In experiments on SrF2 (Fm-3m), the electronic permittivity is 2.07 (fluorite). With PBE+D4, we obtain for cubic SrF2 (space group Fm-3m) a frequency of the lowest Γ-point optical mode (negative values denote imaginary frequencies) of 206.6 1/cm and a mean electronic dielectric constant ε∞ of 2.227.
With MACE-MPA-0 (machine-learned potential), we obtain for LiMgGa2 (space group P2/m) a frequency of the lowest Γ-point optical mode (negative values denote imaginary frequencies) of 48.41 1/cm.
Calculations on IrCoAl2 (space group Fm-3m) with SevenNet-0 (machine-learned potential) yield a frequency of the lowest Γ-point optical mode (negative values denote imaginary frequencies) of 91.96 1/cm.
With PBE+D3(BJ), we obtain for CuYCl4 (space group P2/m) a frequency of the lowest Γ-point optical mode (negative values denote imaginary frequencies) of -52.51 1/cm.
With PET-OMat-S (machine-learned potential), we obtain for Mn2AuNiSb2 (space group P-62m) a frequency of the lowest Γ-point optical mode (negative values denote imaginary frequencies) of -42.76 1/cm.
With DFT (PBEsol), we obtain for CdAl2Se2Te2 (space group C2) a frequency of the lowest Γ-point optical mode (negative values denote imaginary frequencies) of 51.72 1/cm.
With PET-MAD-S 1.6+D3(BJ) (machine-learned potential), we obtain for GaAlAsSb (space group R3m) (under biaxial strain of +2% in the (0001) plane) a frequency of the lowest Γ-point optical mode (negative values denote imaginary frequencies) of 59.28 1/cm.
With PET-OMat-S (machine-learned potential), we obtain for FePdB2 (space group Imma) a frequency of the lowest Γ-point optical mode (negative values denote imaginary frequencies) of 94.91 1/cm.
With DFT-LDA, we obtain for cubic LaAlO3 (space group Pm-3m) (+0.75% biaxial strain in the (001) plane) a frequency of the lowest Γ-point optical mode (negative values denote imaginary frequencies) of 152.0 1/cm.
Calculations on chalcopyrite CuGaSe2 (space group I-42d) (+1.6% equibiaxial strain in (001), other strain components zero) with DFT-LDA yield a frequency of the lowest Γ-point optical mode (negative values denote imaginary frequencies) of 70.61 1/cm.
Calculations on CdHgSSe (space group R3m) (under uniaxial strain of -1.5% in the [0001] direction) with MACE-MPA-0 (machine-learned potential) yield a frequency of the lowest Γ-point optical mode (negative values denote imaginary frequencies) of 25.28 1/cm.
Calculations on HfTiN2 (space group P4/mmm) (under uniaxial strain of +0.8% in the [110] direction) with DFT (PBEsol) yield a frequency of the lowest Γ-point optical mode (negative values denote imaginary frequencies) of 202.2 1/cm.
Calculations on In3AlP3Sb (space group Amm2) with PET-OMat-S (machine-learned potential) yield a frequency of the lowest Γ-point optical mode (negative values denote imaginary frequencies) of -41.35 1/cm.
Calculations on La2CuSi (space group P4/mmm) with MACE-MPA-0 (machine-learned potential) yield a frequency of the lowest Γ-point optical mode (negative values denote imaginary frequencies) of 48.68 1/cm.
Calculations on Ge3Si3P8 (space group P-6) with PET-OMat-S (machine-learned potential) yield a frequency of the lowest Γ-point optical mode (negative values denote imaginary frequencies) of -133.7 1/cm.
With DFT (PBEsol), we obtain for RuNiSi2 (space group P4/mmm) (pressurized to 1.5 GPa) a frequency of the lowest Γ-point optical mode (negative values denote imaginary frequencies) of 130.1 1/cm.